Computed values

[LDA] ScRuGa in P-62m, #189: density of states within about 0.4 eV of the Fermi level = 0.560 states/eV per atom
[HISS] In₄GaAlSb₆ in C2, #5: density of states within about 0.4 eV of the Fermi level = 0.326 states/eV per atom
[HSE12] Mg2NiIn8 in P4/mmm: density of states within about 0.4 eV of the Fermi level = 0.330 states/eV per atom
[HLE17] WPt₂ in Immm, #71, substitutional sodium impurity at the tungsten site (Na_W), 1 in 9: density of states within about 0.4 eV of the Fermi level = 0.602 states/eV per atom
[HSE06] Zr₅Si₄ in P6₃/mcm, #193, substitutional indium impurity at the silicon site (In_Si) (13-fold site), 1 in 16: density of states within about 0.4 eV of the Fermi level = 0.429 states/eV per atom
[HSE06] Ca4In2O in I41/amd, Sr substituting for Ca (13-fold site), 1 in 16: density of states within about 0.4 eV of the Fermi level = 0.244 states/eV per atom
[HSE12] L12 Fe₃Pt, substitutional indium impurity at the iron site (In_Fe), 1 in 24 (remark: doubtful: the cells may be in different spin or electronic states, so their differences needn't come from the stated change): density of states within about 0.4 eV of the Fermi level = 0.296 states/eV per atom, spin polarisation near the Fermi level = -43.87 %, net spin moment of the cell = 73.95 μB
[SCAN+rVV10] Ti₄C₃As in C2/m, #12: density of states within about 0.4 eV of the Fermi level = 0.339 states/eV per atom
[HSE06] HfCoSi in Pnma, #62: density of states within about 0.4 eV of the Fermi level = 0.488 states/eV per atom
[r²SCAN+SOC] Mg₂RhAu in P4/mmm, #123: density of states within about 0.4 eV of the Fermi level = 0.271 states/eV per atom
[r²SCAN] NiCu₂Zn₃ in P-3m1, #164: density of states within about 0.4 eV of the Fermi level = 0.336 states/eV per atom
[HSE06] Eu₂MgZnAl₆ in C222, #21: density of states within about 0.4 eV of the Fermi level = 0.233 states/eV per atom, spin polarisation near the Fermi level = 2.45 %, shear modulus (Hill average) = 43.04 GPa, Young's modulus (Hill average) = 102.2 GPa, highest zone-centre vibration of the computed cell = 378.3 cm⁻¹, largest spin moment on one atom = 6.985 μB
[AM05] ZrRuP (zirconium ruthenium phosphide) in P31m, #157: density of states within about 0.4 eV of the Fermi level = 0.530 states/eV per atom
[r²SCAN+D3(BJ)-ATM+SOC] LaRh₂GaGe in I4mm, #107, substitutional tin impurity at the gallium site (Sn_Ga), 1 in 5: density of states within about 0.4 eV of the Fermi level = 0.470 states/eV per atom
[GGA-PBEsol] VMoNi₁₂InGa in I4mm, #107: density of states within about 0.4 eV of the Fermi level = 0.764 states/eV per atom, energy of mixing from VMoNi12In2 and VMoNi12Ga2 in the I4/mmm structure = 7.495 meV/atom
[HISS] Ni₂B (dinickel boride) in I4/mcm, #140, substitutional aluminum impurity at the boron site (Al_B), 6.25% Al: density of states within about 0.4 eV of the Fermi level = 0.344 states/eV per atom
[r²SCAN+SOC] Pt₈PdAl₂ in C2/m, #12: density of states within about 0.4 eV of the Fermi level = 0.670 states/eV per atom
[rMS-RPBEl] La₂ScIr₄Ga₃ in C222, #21: density of states within about 0.4 eV of the Fermi level = 0.539 states/eV per atom
[r²SCAN] YTiAu6 in Pmm2, neutral Au vacancy (site 2 of 4), 32-atom cell: density of states within about 0.4 eV of the Fermi level = 0.500 states/eV per atom
[optB88-vdW] HfTiSSe₃ in P3m1, #156, substitutional iodine impurity at the selenium site (I_Se) (site 6 of 6), 1 in 18: density of states within about 0.4 eV of the Fermi level = 0.390 states/eV per atom
[r²SCAN+SOC] marcasite-type ruthenium dinitride, substitutional boron impurity at the nitrogen site (B_N), 1 in 16: density of states within about 0.4 eV of the Fermi level = 0.414 states/eV per atom
[HSE06] Sc₄Ru₃Pd in P4/mmm, #123, neutral ruthenium vacancy (V_Ru) (site 3 of 3), 32-atom cell: density of states within about 0.4 eV of the Fermi level = 0.374 states/eV per atom
[r²SCAN+D3(BJ)-ATM+SOC] BaPtZn₄ in Pmma, #51: density of states within about 0.4 eV of the Fermi level = 0.448 states/eV per atom
[GGA-PBEsol] CuIn₂Bi₂ in C2/c, #15, neutral indium-on-bismuth antisite (In_Bi), 30-atom cell: density of states within about 0.4 eV of the Fermi level = 0.405 states/eV per atom